DFT results

Calculations on CaAuCuGe2 [I-4m2, tetragonal] with DFT (r2SCAN) yield a unit-cell edge length a of 4.253 Å and a lattice constant c of 10.42 Å.
With DFT (r2SCAN), we obtain for La3Ir3Ga2 [Cmcm, orthorhombic] a heat of formation of -0.80 eV/atom.
Calculations on a neutral F vacancy in Rb2NaRuF6 [Fm-3m] (30-atom cell, from the pure elements) with DFT (r2SCAN) yield a formation enthalpy of 5.12 eV.
With HSEsol, we obtain for the (110) facet of Sr2CaMg3 [P4/mmm, tetragonal] (8.6 Å film) a DOS near EF (about ±0.2 eV) of 0.784 states/eV per atom.